Simulation summary

ScInN2 (R-3m), (11-20) surface, 6.5 Å film
functional: DFT-PBE
calculated direct band gap: 0.421 eV

CaMgSi (calcium magnesium silicide), (11-20) slab, approximately 9 Å thick, indexed in the ordered unit cell, with Ag on the outermost Mg sites
functional: DFT-PBE
density of electronic states g(E) within roughly 0.2 eV on either side of the Fermi level: 0.419 states/eV per atom

PtCu, (11-20) slab, slab thickness ca. 10 Å, Miller indices {110} in the underlying cubic lattice, Ni substitution at the outermost Cu positions
functional: AM05
density of electronic states g(E) within roughly 0.2 eV on either side of the Fermi level: 0.962 states/eV per atom
spin polarization around the Fermi energy: -36.30 %
maximum local spin moment: 0.720 Bohr magnetons

TaW2Mo3 (Cmm2), (010) surface, 9.0 Å film
functional: DFT-PBEsol
WF: 4.8 eV

W3MoO12 (Pmm2), Nb substituting for W (site 2 of 2), 1 in 6
functional: DFT-PBEsol
cell parameter a: 5.324 Å
b lattice parameter: 10.63 Å
length of lattice vector c: 3.973 Å
mean distance between the dopant and its 5 nearest neighbours: 1.921 Å
volume change per atom: 1.143 %

orthorhombic PtSi (Pnma), Sb substituting for Si, 6.25% Sb
functional: DFT-PBEsol
density of electronic states g(E) within roughly 0.4 eV on either side of the Fermi level: 0.262 states/eV per atom

Hf4CN3 (C2/m), (010) surface, 8.0 Å film
functional: SevenNet-0 (machine-learned potential)
surface energy per unit area: 2.3 J/m²

GaSc3O6 (#148), zirconium-for-scandium substitution (site 1 of 2), 1-in-12 replacement
functional: DFT-r2SCAN
remark: doubtful
net magnetic moment of the simulation cell (spin only): 0.059 Bohr magnetons
maximum local spin moment: 0.007 Bohr magnetons